Compound, System, Functional, Remark, Result
hydroxyl-covered hexagonal La₂O₃(0001) (OH coverage 10.0 nm⁻²), "reaction [C6H6N]* + MoCl5 → Cl* + [C6H6N]MoCl4 at a full inhibitor layer of aniline (bound by aniline + OH* → C6H6N* + H2O; 3.3 per nm²), less one molecule per cell,, 10 Pa gas pressure, 1.20 nm² cell", transition-state theory on r²SCAN+rVV10, "not checked against measurements; the adsorbed precursor is ionized, so this holds only at about one per cell; the slab has a lower form; the surface has many forms, and lower ones may exist; with estimated vibrations", "lg(A/s⁻¹) for the forward reaction of the adsorbed reactant, T = 400 °C 11.2; log10 of the surface reaction rate constant relative to the adsorbed state, k in s⁻¹, T = 400 °C 9.4"
clean (0001) facet of Ru, "tricarbonyl(trimethylenemethane)ruthenium adsorbed on a full inhibitor layer of FC6H4NH2 (bound by FC6H4NH2 → C6H5NF* + ½ H2; 2.5 per nm²), 10 Pa gas pressure, 1.57 nm² cell", transition-state theory on optB88-vdW//r²SCAN+rVV10, not checked against measurements; with estimated vibrations, "log₁₀ of the equilibrium fractional surface coverage of the undissociated molecule at 250 °C, reactions excluded -6.8"
(101) face of α-cristobalite (SiO₂) bearing 4.9 single silanol groups per square nanometer, "tricarbonyl(trimethylenemethane)ruthenium adsorbed, in-plane cell area 1.63 nm²", HSE06-D3(BJ)//r²SCAN+rVV10, not checked against measurements, non-dissociative adsorption energy (negative if bound) -0.66 eV
clean (111) facet of Cu, "reaction Hf(NMe2)4 → C8H23HfN4* + H* (by C-H scission; Hf(NMe2)4 = tetrakis(dimethylamido)hafnium) at a full inhibitor layer of butanoic acid (bound by nPrCOOH → C4H7O2* + ½ H2; 6.1 per nm²), less one molecule per cell,, in-plane cell area 1.48 nm²", r²SCAN+rVV10, "not checked against measurements; a product has no bond to the surface, and might desorb; the inhibitors move aside, over an unknown barrier", "reaction energy before product desorption, relative to the separated reactants 0.60 eV"
bare W(110), "MoCl5 adsorbed on a full inhibitor layer of HCOOH (bound by HCOOH → CHO2* + ½ H2; 7.4 per nm²), 1.48 nm² cell, gas at 10 Pa", transition-state theory on r²SCAN+rVV10, not checked against measurements; with estimated vibrations, "log₁₀ of the equilibrium fractional surface coverage of the undissociated molecule at 400 °C, reactions excluded -0.5"
"amorphous TiO2 with 4.1 OH per nm², carrying the product of O-H* + Mo(cht)(CO)3 → O-Mo(CO)3(cht·H)*", "reaction Mo(CO)3(cht·H)* + H2 → Mo(CO)2(cht·H)(H2)* + CO, 1.46 nm² cell", optB88-vdW//r²SCAN+rVV10, not checked against measurements; a lower path may exist; one patch of a glass that a learned potential made; the ligand could probably leave far faster unaided, activation barrier from the adsorbed state 0.92 eV; transition-state energy referenced to the reactants at infinite separation 0.80 eV
"bare cubic TaN(100), distorted", "reaction HfCp(OMe)3 → Hf(C5H5)(OMe)2* + OMe* (HfCp(OMe)3 = (cyclopentadienyl)trimethoxohafnium), 1.54 nm² cell", rev-vdW-DF2//r²SCAN+rVV10, not checked against measurements; a structure isn't fully relaxed; its electronic state is in doubt; the ideal slab's distortion is peculiar to this cell, reaction energy to the adsorbed products relative to the separated reactants (annealed surface) -2.91 eV
amorphous HfO₂ with 6.7 OH per 100 Å² of surface, "HfCl4 adsorbed on a full inhibitor layer of CF3C2H4SH (bound by CF3C2H4SH + OH* → C3H4SF3* + H2O; 3.3 per nm²), less one molecule per cell,, in-plane cell area 1.19 nm²", r²SCAN+rVV10, not checked against measurements; one patch of a glass that a learned potential made, non-dissociative adsorption energy (negative if bound) -1.57 eV
"Si(100)-(2×1), with one H on each dimer atom", "reaction MoOCl4 → MoOCl3* + Cl* (opening one of the surface's Si-Si bonds), 1.18 nm² cell", rev-vdW-DF2//r²SCAN+rVV10, r2SCAN+rVV10 missed its lab check on barriers; a higher saddle may lie on the way; a spin crossing wasn't calculated; an unconfirmed saddle; its electronic state is in doubt; the path was followed in a higher electronic state, transition-state energy referenced to the reactants at infinite separation 0.37 eV
amorphous Al₂O₃ with 7.2 OH per 100 Å² of surface, "bis(acetylacetonato)dioxomolybdenum adsorbed on a full inhibitor layer of aniline (bound by aniline + OH* → C6H6N* + H2O; 4.5 per nm²), in-plane cell area 1.11 nm²", rev-vdW-DF2//r²SCAN+rVV10, not checked against measurements; crowded by its periodic images; one patch of a glass that a learned potential made; the slab has a lower form, non-dissociative adsorption energy (negative if bound) -0.74 eV
β-Si3N4(0001) with 6.0 Cl and 6.0 NH per nm², "(cyclopentadienyl)tris(dimethylamido)hafnium adsorbed, 1.50 nm² cell", transition-state theory on optB88-vdW//r²SCAN+rVV10, not checked against measurements, log10 of the molecular desorption rate constant in s⁻¹ at 150 °C 10.6; log10 of the molecular desorption rate constant in s⁻¹ at 250 °C 12.2
"H/O/TiN(111) with a full O layer on the next-layer N sites and an H:O ratio of 1:3, H sitting on O", "reaction O-H* + Hf(MeCp)2Me(OMe) → O-Hf(MeCp)2(OMe)* + CH4 (Hf(MeCp)2Me(OMe) = methoxo(methyl)bis(methylcyclopentadienyl)hafnium), in-plane cell area 1.62 nm²", RPBE//r²SCAN+rVV10, r2SCAN+rVV10 missed its lab check on barriers; a lower path may exist, activation barrier from the adsorbed state 1.22 eV; transition-state energy referenced to the reactants at infinite separation 1.53 eV
clean (110) facet of Ta, "reaction HfCl4 → HfCl3* + Cl* at a full inhibitor layer of aniline (bound by aniline → C6H6N* + ½ H2; 2.4 per nm²), 10 Pa gas pressure, 1.23 nm² cell", transition-state theory on r²SCAN+rVV10, not checked against measurements; an unconfirmed saddle; with estimated vibrations, "Arrhenius activation energy for reaction from the adsorbed state (250 °C) 0.67 eV; lg(A/s⁻¹) for the forward reaction of the adsorbed reactant, T = 250 °C 13.1; log10 of the surface reaction rate constant relative to the adsorbed state, k in s⁻¹, T = 250 °C 6.7; log10 of the reverse rate constant in s⁻¹ at 250 °C 6.4; log10 of forward reaction events per site per second at 250 °C, disregarding the reverse reaction 1.9"
"amorphous MoO3 with 4.1 OH per nm² (a model of molybdenum's native oxide), carrying the product of O-H* + Ru(dmpd)2 → O-Ru(dmpd)* + Hdmpd", "reaction Ru(dmpd)* + H2 → RuH(dmpd)* + H* (with that H on an atom that held the fragment), 10 Pa gas pressure, 1.46 nm² cell", transition-state theory on HSE06-D3(BJ)//r²SCAN+rVV10, "not checked against measurements; from a constrained structure, not a true saddle; one patch of a glass that a learned potential made; the precursor's own reaction is doubtful; with estimated vibrations", "Arrhenius activation energy for reaction from the adsorbed state (250 °C) 1.02 eV; log10 of the surface reaction rate constant relative to the adsorbed state, k in s⁻¹, T = 250 °C 2.1; log10 of the reverse rate constant in s⁻¹ at 250 °C -2.5; log10 of forward reaction events per site per second at 250 °C, disregarding the reverse reaction -5.6"
amorphous InGaZnO₄ with 6.9 OH per 100 Å² of surface, "reaction O-H* + Hf(MeCp)2Me(OMe) → O-Hf(MeCp)2Me* + MeOH (Hf(MeCp)2Me(OMe) = methoxo(methyl)bis(methylcyclopentadienyl)hafnium), 10 Pa gas pressure, 1.16 nm² cell", transition-state theory on optB88-vdW//r²SCAN+rVV10, not checked against measurements; one patch of a glass that a learned potential made; the slab has a lower form; with estimated vibrations, "Arrhenius activation energy for product desorption into the gas phase at 250 °C 1.03 eV; lg(k_des/s⁻¹) for gaseous product desorption, T = 250 °C 7.2"
(3 OH + 1 H₂O) per 4 top Ga atoms on GaN(0001), "reaction O-H* + MoO2Cl2 → O-MoO2Cl* + HCl, in-plane cell area 1.05 nm²", optB88-vdW//r²SCAN+rVV10, r2SCAN+rVV10 missed its lab check on barriers; a lower path may exist; other bonds change too; the polar slab has an unscreened field; the slab has a lower form, transition-state energy referenced to the reactants at infinite separation -0.24 eV